Ta(NMe2)5 adsorbed on α-cristobalite SiO2(101) with 4.9 F per nm², coverage 0.61 per nm², intact | r2SCAN+rVV10 | deformation energy of the surface: 0.01 eV | deformation energy of the adsorbate: 0.03 eV | interaction energy (E$_{int}$) of the distorted fragments, adsorbate and surface: -0.72 eV | ΔE$_c$,nl on adsorption (nonlocal dispersion term): -0.53 eV
monoclinic HfO$_2$(001) hydroxylated to 7.6 bridged OH groups/nm², surface O atom (bonded to 2 Hf, and to Mo of the adsorbate; 0.1 Å below the adsorbate-free surface's top heavy atom; O-Hf 2.05 to 2.14 Å, O-adsorbate Mo 2.00 Å; one of 2 alike) beside the adsorbed product of the step O-H* + O-MoO2Cl* → (O)2MoO2* + HCl (earlier: MoO2Cl2 binds at O-H and loses Cl as HCl), coverage 0.95 per nm² | r2SCAN ΔSCF on r2SCAN+rVV10 geometries (remark: its lab check passed, but had no case like this; the product may have lower forms) | binding energy E$_b$ of the oxygen 1s level with respect to the vacuum level of the surface without adsorbates (calibrated to one measured line): 535.31 eV | O 1s CLS relative to the substrate component: 0.01 eV | O 1s BE shift from the substrate line (initial-state part only): 0.00 eV | final-state contribution to the O 1s core-level shift relative to the substrate peak: 0.01 eV